DFT results

Calculations on Ca3Bi2Ge3O12 in Ia-3d with r2SCANh yield a total magnetic moment per atom of 0.00 μB per atom.

Calculations on Hg2CdSe3 in Cc with DFT (r2SCAN) yield a total magnetic moment per atom of 0.00 μB per atom.

Calculations on nadorite (PbSbO2Cl) with r2SCAN+rVV10 yield a total magnetic moment per atom of 0.00 μB per atom.

Calculations on MgCd2Te3 in Cc with rev-vdW-DF2 yield a total magnetic moment per atom of 0.00 μB per atom.

Calculations on PdIn15Se16S8 in P1 with r2SCAN+rVV10 (remark: the magnetic order is undecided) yield a total magnetic moment per atom of 0.03 μB per atom.

Calculations on SrFeIrO6 in P312 with DFT (r2SCAN) yield a total magnetic moment per atom of 0.00 μB per atom.

Calculations on Cu8Hg3Ge4RuTe8S8 in Imm2 with DFT (r2SCAN) yield a total magnetic moment per atom of 0.00 μB per atom.

With DFT (r2SCAN), we obtain for Cu7Si in Fm-3m a total magnetic moment per atom of 0.00 μB per atom.

With DFT (r2SCAN), we obtain for MnZnAs in P2_1/m a total magnetic moment per atom of 0.00 μB per atom.

Calculations on beta-GeSe2 in P2_1/c with r2SCAN+rVV10 yield a total magnetic moment per atom of 0.00 μB per atom.

With r2SCAN+rVV10, we obtain for La3Pd5Si in Imma a total magnetic moment per atom of 0.00 μB per atom.

Calculations on Ca3HgFe12Ti16O48 in R3 with r2SCAN+U (remark: the magnetic order is undecided) yield a total magnetic moment per atom of 0.60 μB per atom.

With r2SCAN+rVV10, we obtain for Sr7Bi3O2 in I4/mmm a total magnetic moment per atom of 0.00 μB per atom.

Calculations on Ga3W(NO2)4(NO3)16 in P1 with DFT (r2SCAN) (remark: the magnetic order is undecided) yield a total magnetic moment per atom of 0.01 μB per atom.

With DFT (r2SCAN), we obtain for Hf3Co8Cu in Cmcm a total magnetic moment per atom of 0.83 μB per atom.

With r2SCAN+rVV10, we obtain for CaEuN2 in C2/m a total magnetic moment per atom of 0.00 μB per atom.

Calculations on Fe2CuGe2 in Pmma with DFT (r2SCAN) yield a total magnetic moment per atom of 0.00 μB per atom.

Calculations on Sc2Ru in Fd-3m with DFT (PBEsol) yield a total magnetic moment per atom of 0.00 μB per atom.

Calculations on Ag2BeSiSe4 in I-4 with DFT (r2SCAN) yield a total magnetic moment per atom of 0.00 μB per atom.

Calculations on Y3Mg2Tl in P-3m1 with DFT (r2SCAN) yield a total magnetic moment per atom of 0.00 μB per atom.

With r2SCAN+rVV10, we obtain for CrIn31Sn16Se16 in P2 (remark: the magnetic order is undecided) a total magnetic moment per atom of 0.00 μB per atom.

Calculations on SbS2 in C2/m with r2SCAN+rVV10 yield a total magnetic moment per atom of 0.00 μB per atom.

Calculations on Sb2O2(SO4) in C2/c with hybrid DFT (HSE06) yield a total magnetic moment per atom of 0.00 μB per atom.

With DFT (r2SCAN), we obtain for Ba4Mo3O10 in I4/mmm a total magnetic moment per atom of 0.00 μB per atom.

Calculations on Sn3O4 in P21/c with DFT (r2SCAN) yield a total magnetic moment per atom of 0.00 μB per atom.

With HSE06+D3, we obtain for Ag3InAl2Te6 in I-4 a total magnetic moment per atom of 0.00 μB per atom.

With DFT (r2SCAN), we obtain for NaHg2O2I in P6_222 a total magnetic moment per atom of 0.00 μB per atom.

With DFT-LDA, we obtain for NaMo6Se8 in R-3 a total magnetic moment per atom of 0.00 μB per atom.

With DFT (PBEsol), we obtain for Zr5C4 in I4/m a total magnetic moment per atom of 0.00 μB per atom.

Calculations on Y3Zr2N4 in C2/m with DFT (r2SCAN) yield a total magnetic moment per atom of 0.00 μB per atom.

With DFT (r2SCAN), we obtain for OsNb15N20 in Cm a total magnetic moment per atom of 0.00 μB per atom.

Calculations on Ta24W7Mn in Fmmm with DFT (r2SCAN) yield a total magnetic moment per atom of 0.00 μB per atom.